DFT results

compound	space group	theory	remark	result
CoMnPaSi2	P4/nmm	r2SCAN	-	largest atomic magnetic moment 2.24 μB; saturation magnetic polarisation J_s 0.46 T; magnitude of the spin polarisation of the Fermi-level density of states 21 %; energy change from FM to the most stable non-FM ordering 78 meV per magnetic atom
CrNaRbSe2	P21/m	r²SCAN+rVV10	-	largest atomic magnetic moment 3.50 μB; saturation magnetic polarisation J_s 0.00 T; energy change from FM to the most stable non-FM ordering -10 meV per magnetic atom
Au3Mn2Sb3	P63cm	r²SCAN+rVV10	the magnetic order is undecided	largest atomic magnetic moment 4.30 μB; saturation magnetic polarisation J_s 0.56 T; magnitude of the spin polarisation of the Fermi-level density of states 40 %; energy change from FM to the most stable non-FM ordering 2 meV per magnetic atom
Cu8Ti5Zn3	Pm-3m	r2SCAN	-	largest atomic magnetic moment 1.02 μB; saturation magnetic polarisation J_s 0.18 T; magnitude of the spin polarisation of the Fermi-level density of states 8 %; energy change from FM to the most stable non-FM ordering 44 meV per magnetic atom
O4RuZr	P21212	r2SCAN	-	largest atomic magnetic moment 1.09 μB; saturation magnetic polarisation J_s 0.00 T; energy change from FM to the most stable non-FM ordering -5 meV per magnetic atom
Cu2O3V	P-1	r²SCAN+U	the magnetic order is undecided	largest atomic magnetic moment 1.01 μB; saturation magnetic polarisation J_s 0.18 T; magnitude of the spin polarisation of the Fermi-level density of states 100 %
Al4NaNi3O12	C2/m	r2SCAN	the magnetic order is undecided	largest atomic magnetic moment 0.81 μB; saturation magnetic polarisation J_s 0.06 T; energy change from FM to the most stable non-FM ordering -0.1 meV per magnetic atom
Al2MnS5V	Pm	r2SCAN	-	largest atomic magnetic moment 4.24 μB; saturation magnetic polarisation J_s 0.00 T; energy change from FM to the most stable non-FM ordering -149 meV per magnetic atom
AlF7Mn	P21/c	r²SCAN+U	the magnetic order is undecided	largest atomic magnetic moment 2.35 μB; saturation magnetic polarisation J_s 0.34 T; energy change from FM to the most stable non-FM ordering 0.0 meV per magnetic atom
Au2BaNbS4	P1	r2SCAN	-	largest atomic magnetic moment 0.26 μB; saturation magnetic polarisation J_s 0.00 T; magnitude of the spin polarisation of the Fermi-level density of states 0.00 %
Fe22O40Zn7	P1	r²SCAN+U	-	largest atomic magnetic moment 4.00 μB; energy change from FM to the most stable non-FM ordering -95 meV per magnetic atom
MnB2O4	Pbcn	r²SCAN+U+rVV10	-	largest atomic magnetic moment 4.18 μB; saturation magnetic polarisation J_s 0.00 T; energy change from FM to the most stable non-FM ordering -1 meV per magnetic atom
FeF4	I41/amd	r²SCAN+U	-	largest atomic magnetic moment 4.10 μB; saturation magnetic polarisation J_s 0.00 T; energy change from FM to the most stable non-FM ordering -84 meV per magnetic atom
Mn5S8	C2/m	r²SCAN+rVV10	the magnetic order is undecided	largest atomic magnetic moment 4.01 μB; saturation magnetic polarisation J_s 0.33 T; magnitude of the spin polarisation of the Fermi-level density of states 25 %
CaSc5V3	P63/mcm	r2SCAN	-	largest atomic magnetic moment 2.78 μB; saturation magnetic polarisation J_s 0.00 T; magnitude of the spin polarisation of the Fermi-level density of states 0.00 %; energy change from FM to the most stable non-FM ordering -325 meV per magnetic atom
Fe3CoAl4	I4/mmm	r2SCAN	the magnetic order is undecided	largest atomic magnetic moment 2.22 μB; saturation magnetic polarisation J_s 0.39 T; magnitude of the spin polarisation of the Fermi-level density of states 70 %